{"compound": "Ba2O9PbSn3", "space_group": "No. 123", "system": "at 10 GPa", "method": "r2SCAN meta-GGA", "volume change [%]": -5.253}
{"compound": "Br3CuPRb4", "space_group": "No. 187", "system": "at 2 GPa", "method": "DFT (PBE)", "volume change [%]": -12.16}
{"compound": "WSiC2", "space_group": "P3m1", "system": "at 8 GPa", "method": "DFT (PBEsol)", "volume change [%]": -3.090}
{"compound": "SnMgS2", "space_group": "P4mm", "system": "at 1 GPa", "method": "rev-vdW-DF2", "volume change [%]": -4.337}
{"compound": "In2SeTe", "space_group": "No. 160", "system": "at 8 GPa", "method": "r²SCAN+D3(BJ)", "volume change [%]": -16.57}
{"compound": "Cd5S2Se2Te", "space_group": "I-4m2", "system": "at 0.5 GPa", "method": "DFT (PBEsol)", "volume change [%]": -0.920}
{"compound": "CaHf2O6Sr", "space_group": "No. 123", "system": "at 2 GPa", "method": "DFT-LDA", "volume change [%]": -1.009}
{"compound": "MgSe2Zn", "space_group": "No. 166", "system": "at 1 GPa", "method": "DFT (PBE)", "volume change [%]": -1.467}
{"compound": "hcp Cd", "system": "at 4.5 GPa", "method": "DFT (PBEsol)", "remark": "doubtful: the cell may not be fully relaxed", "volume change [%]": -8.014}
{"compound": "Au6CSi2", "space_group": "No. 189", "system": "at 16 GPa", "method": "DFT (PBEsol)", "volume change [%]": -11.80}
{"compound": "Mo2RhNiAl4", "space_group": "R-3m", "system": "at 4 GPa", "method": "DFT (PBE)", "volume change [%]": -2.284}
{"compound": "CsYTi2O6", "space_group": "P4/mmm", "system": "at 10 GPa", "method": "DFT (PBE)", "volume change [%]": -5.196}